Calculated properties

| Formula | Symmetry | Case | Theory | Remark | Result |
|---|---|---|---|---|---|
| gaseous Os(OH)3 | - | name: trihydroxoosmium | ωB97M-V//ωB97X-D3(BJ) | - | ground-state spin multiplicity 2 |
| amorphous In-Ga-Zn oxide (In:Ga:Zn = 4:1:1) | - | In atom (bonded to 6 O; 3.77 Å from the defect) at an O vacancy (charge 0; the missing O was bonded to 3 In and 1 Ga; nearest metals Ga at 1.5 Å, In at 1.8 Å, In at 2.3 Å, In at 2.8 Å and In at 3.8 Å) | HSE06 on r²SCAN geometries | such values missed their lab check, which had only other elements; a learned potential made the glass | quadrupole coupling C_Q of ¹¹⁵In 282 MHz |
| ZnO (wurtzite, P6_3mc) | - | (0001) film with ε_xx = ε_yy = +1% in the film plane, single domain | DFT (r2SCAN) | not checked against measurements | elastic constant C11 207 GPa; elastic constant C12 124 GPa; elastic constant C13 109 GPa; elastic constant C33 201 GPa; elastic constant C44 40 GPa |
| clean α-Al₂O₃(0001) slab | - | Cl atom (bonded to Al of the surface) of reacted SiHCl3 (split into Cl2HSi (on Al and O) and Cl (on Al)), adsorbate coverage of 0.73 per nm² | HSE06 ΔSCF on r²SCAN+rVV10 geometries | its lab check passed, but had no case like this; other products may be lower | core-level Cl 2p3/2 binding energy (from the vacuum level of the adsorbate-free surface, calibrated to one measured line) 203.50 eV |
| zircon (ZrSiO₄) | - | H interstitial (Hᵢ), lowest-energy structure taken separately for each charge | hybrid DFT (HSE06) | not checked against measurements | relaxation volume (charge +1, Fermi level at the valence band top) 1.9 Å³; relaxation volume (charge +1, Fermi level at the conduction band bottom) 6.3 Å³; slope of the formation energy with tensile biaxial strain in the (001) plane (charge +1, Fermi level at the valence band top) -35 meV/%; slope of the formation energy with tensile strain under uniaxial stress along [100] (charge +1, Fermi level at the valence band top, minimum over orientations) -50 meV/%; slope of the formation energy with tensile strain under uniaxial stress along [100] (charge +1, Fermi level at the valence band top, maximum over orientations) 16 meV/% |
| thermal ALD of Rh on Rh(111) from Rh(MeCp)(chd), then H2O | - | doses: 10 Pa for 2 s then 100 Pa for 10 s, with 5 s purges, chd: 1,3-cyclohexadiene | a mean-field microkinetic model on optB88-vdW//rev-vdW-DF2 (worse than guessing on published processes) | this model missed its lab check; the model has no sink for the precursor's carbon, so any that stays limits growth; no sign that the precursor is stable | highest temperature of the ALD window (scanned from 50 to 400 °C) 400 °C |
| the gas-phase ion-pair formation e⁻ + SiH2Cl → SiHCl⁺ + H⁻ + e⁻ | - | - | PBE0-D3(BJ)//ωB97X-D3(BJ) | not checked against measurements | thermochemical threshold energy at 0 K 11.00 eV |
| monoclinic HfO₂ | P2₁/c | Br atom occupying an O lattice site (Br_O), 3-coordinate O site, mean O–Hf bond length 2.08 Å, spin-only moments 0 μB (charge +5) and 1 μB (charge +4) | DFT (r2SCAN) | it has rearranged away from the named sites; one charge is never the lowest (negative U); an unsure charge correction; one charge would lose its carrier to a band; such energies were too low in their lab check | vertical emission energy if radiative (electron capture at charge +5) 3.23 eV |
| ScPdZn | Cmcm | r2SCAN structure, axes a < c < b | DFT-PBEsol | - | ballistic conductance per area (across the (001) plane) 0.595 ×10¹⁵ S/m²; ballistic conductance per area (across the (100) plane) 0.674 ×10¹⁵ S/m²; ballistic conductance per area (across the (010) plane) 0.553 ×10¹⁵ S/m²; ballistic conductance per area (across the (110) plane) 0.666 ×10¹⁵ S/m²; ballistic conductance per area (across the (101) plane) 0.615 ×10¹⁵ S/m²; ballistic conductance per area (across the (011) plane) 0.565 ×10¹⁵ S/m² |
| the gas-phase dissociation SO3⁺ → SO2 + O⁺ | - | - | ωB97M-V//ωB97X-D3(BJ) | not checked against measurements | dissociation energy at 0 K 4.34 eV |
| freestanding (100) film of cubic-phase CeO₂ (fluorite, space group Fm-3m) with a thickness of 6 cation layers | - | NH₃ coverage of 1 per 29 Å² on each side | r²SCAN+rVV10 | not checked against measurements | mean cation Bader charge in cation layer 1 (counted from the surface, mean of both faces) 2.35 e; mean cation Bader charge in cation layer 2 (counted from the surface, mean of both faces) 2.38 e; mean cation Bader charge in cation layer 3 (counted from the surface, mean of both faces) 2.38 e |
| clean TiN(100) surface | - | C atom (bonded to 3 H and Si; one of 3 alike) of intact adsorbed SiMe3(OEt), adsorbate coverage of 0.86 per nm² | RPBE ΔSCF on r²SCAN+rVV10 geometries | not checked against measurements; the hole is probably overscreened in this small cell | core-level C 1s binding-energy shift (relative to C bonded to 3 H and Si in gaseous SiMe3(OEt), after adding the adsorbate-free surface's work function) -1.50 eV |